Q: What does harmonic transition-state theory on RPBE//rev-vdW-DF2 give for the reaction HCOOH* → CHOH* + O* on Ru(0001) precovered with 1.3 COD per nm² (1.59 nm² cell, cod: 1,5-cyclooctadiene) (remark: any barrier to entering the layer is left out)?
A: The log10 of the reaction probability per collision from the gas (300 °C, if the layer doesn't block it) is -11.8.

Q: What does harmonic transition-state theory on optB88-vdW//rev-vdW-DF2 give for the elementary step CH3CH2OH* → CH3CHOH* + H* on C6H6-covered Mo(110) with 1.7 preadsorbed C6H6 per nm² (surface cell area 1.75 nm²) (remark: the same calculation in rev-vdW-DF2 missed its lab check on clean surfaces' barriers; any barrier to entering the layer is left out)?
A: The log10 of the reaction probability per collision from the gas (300 °C, if the layer doesn't block it) is -2.2.

Q: What does harmonic transition-state theory on rev-vdW-DF2 give for the reaction Rh(EtCp)(cod)* → Rh(cyclo[C(CHCH3)CHCHCHCH])(cod)* + H* on Rh(111) precovered with 5.7 NH per nm² (1.57 nm² cell, cod: 1,5-cyclooctadiene) (remark: this method missed its lab check on clean surfaces' barriers; any barrier to entering the layer is left out; may be too fast, as any rise to the separated fragments isn't counted)?
A: The log10 of the reaction probability per collision from the gas (300 °C, if the layer doesn't block it) is -5.7.